Calculated properties

crystal & space group & theory & result \\
\hline
Cr8Al3C & P422, #89 & GGA-PBEsol & elastic tensor component C33 310.1 GPa; elastic tensor component C44 114.0 GPa; νH 0.304; polycrystalline longitudinal sound velocity 7.232 km/s; transverse wave speed cT in a polycrystalline solid 3.837 km/s; Debye temperature ΘD from the average sound velocity 564.2 K \\
MgCdZnMoO6 & R3, #146 & GGA-PBEsol & cell volume per atom 11.2 Å³/atom \\